[r²SCAN] cubic WHf (space group Fd-3m): lowest zone-centre optic mode frequency (negative when imaginary) = 116.1 cm-1
[SCAN+rVV10] Zn4S3Se (space group P-4m2), at 16 GPa: calculated direct gap E_g,dir = 2.917 eV
[r²SCAN] hexagonal Ga2CuAgO4 (space group P-6m2), biaxially strained by -3.6% in the (0001) plane: strain energy = 32.33 meV per atom, average in-plane stress (tensile positive) = -13.50 GPa
[HLE16] orthorhombic ZnHg2SSe2 (space group Imm2): average electron effective mass = 0.10 m0
[r²SCAN+D3(BJ)-ATM+SOC] KLuSe2 (space group P-3m1), -2% biaxial strain in the (10-10) plane: strain energy = 6.512 meV per atom, average in-plane stress (tensile positive) = -1.935 GPa
[PBEsol+SOC] tetragonal Co2CaSi2 (space group I4/mmm): mean density of states in a window of roughly ±0.2 eV centred on E_F = 0.437 states/eV per atom
[r²SCAN] tetragonal Pd4W (space group I4/mmm): atomic volume = 15 Å^3/atom
[SOGGA] monoclinic ordered Sr0.75Ca1.25As (space group C2), +3.38% shear, axes [010] and [001] (remark: without LO-TO splitting): ω_max(Γ) = 220 cm-1
[MVS] monoclinic AlGaIn2P4 (space group Cm): calculated bandgap = 2.0 eV [measured: Al0.25Ga0.25In0.5P (alloy, F-43m): band gap = 2.25 eV (disordered alloy, at direct-indirect crossover composition)]
[optB88-vdW] orthorhombic RuTa3 (space group Cmcm): atomic volume = 17 Å^3/atom
[SevenNet-0 (machine-learned potential)] monoclinic CuYLa2O6 (space group P2/m) (remark: doubtful: the cell and its end members may not have kept one structure): energy relative to the composition-weighted average of La3CuO6 and Y3CuO6 in their P2/m forms = 36.98 meV per atom
[GGA-PBEsol] tetragonal IrCrTa2 (space group P4/mmm), biaxially strained by -2.4% in the (001) plane: mean density of states in a window of roughly ±0.2 eV centred on E_F = 0.633 states/eV per atom, mean carrier speed at the Fermi energy = 3.669 10⁵ m/s, strain energy = 10.44 meV per atom, average in-plane stress (tensile positive) = -5.050 GPa
[optPBE-vdW] cubic RhPdNb6 (space group Pm-3): atomic volume = 17 Å^3/atom
[GGA-PBEsol] Y4AgCd (space group P4/mmm) (remark: without LO-TO splitting): ω_max(Γ) = 137 cm-1
[SevenNet-0+D3(BJ) (machine-learned potential)] monoclinic SnBr2I2 (space group C2/c), P = 3 GPa: lowest zone-centre optic mode frequency (negative when imaginary) = 24.01 cm-1
[rSCAN] cubic palladium (space group Fm-3m), uniaxially strained by +2.4% along [110]: mean density of states in a window of roughly ±0.2 eV centred on E_F = 2.134 states/eV per atom, mean carrier speed at the Fermi energy = 2.956 10⁵ m/s, orientationally averaged unscreened plasma frequency = 7.354 eV, product of resistivity and electron mean free path, averaged over directions = 4.334 10⁻¹⁶ Ω m², strain energy = 2.633 meV per atom, σ_uniaxial (tensile > 0) = 2.077 GPa [measured: unstrained Pd (Fm-3m): plasma energy = 5.67 eV (from infrared Drude fit, optical)]